{"compound": "D022 TaAl3", "method": "DFT (PBEsol)", "basal-plane ρλ [10⁻¹⁶ Ω m²]": 56.68, "ρ_0 × λ (∥ c) [10⁻¹⁶ Ω m²]": 40.58}
{"compound": "PtAg2", "space_group": "#164", "method": "DFT (r2SCAN)", "basal-plane ρλ [10⁻¹⁶ Ω m²]": 7.935, "ρ_0 × λ (∥ c) [10⁻¹⁶ Ω m²]": 15.50}
{"compound": "Rb", "space_group": "#229", "system": "+0.8% biaxial strain in the (001) plane", "method": "DFT (r2SCAN)", "basal-plane ρλ [10⁻¹⁶ Ω m²]": 26.49, "ρ_0 × λ (∥ c) [10⁻¹⁶ Ω m²]": 26.63}
{"compound": "TiWRuAg", "space_group": "P4mm", "method": "DFT (r2SCAN)", "basal-plane ρλ [10⁻¹⁶ Ω m²]": 11.86, "ρ_0 × λ (∥ c) [10⁻¹⁶ Ω m²]": 50.67}